{"formula": "(V_O + S) near the interface of amorphous SiO2 with overlying orthorhombic Hf0.5Zr0.5O2(100)", "case": "located 0.3 Å inside the orthorhombic Hf0.5Zr0.5O2 layer from interface 1", "xc": "HSE06", "remark": "one site in one model; a metastable level; includes a wider rearrangement of the stack; this method missed its lab check", "CTL (+3/+2) relative to the o-Hf0.5Zr0.5O2 VBM [eV]": 1.38}
{"formula": "V_O near the interface of orthorhombic Hf0.5Zr0.5O2 with its (100) face on amorphous Al2O3", "case": "a-Al2O3 side, 2.3 Å from interface 1, site with 3 Al nearest neighbors", "xc": "r2SCAN", "remark": "one site in one model; a lower structure may be missing; the same calculation in HSE06 missed its lab check", "CTL (+2/0) relative to the o-Hf0.5Zr0.5O2 VBM [eV]": 3.29}